Calculated properties

Task: estimate the r2SCAN+rVV10 result for the etch step (*Ge)2(*GeH)Ge(SH) + HF(g) → (*Ge)2(*GeH)GeF + H2S(g) (HF replacing SH) on (SH + H)/Ge(100)-(2×1) (one pair on each dimer, every SH on the same side of the row) (Ge site (starting bonds S 2.27, Ge 2.45, Ge 2.46, Ge 2.51 Å) whose 2.27 Å bond is broken, cell area 1.28 nm²).
Answer: length of the new germanium–fluorine bond in the reaction product 1.77 angstrom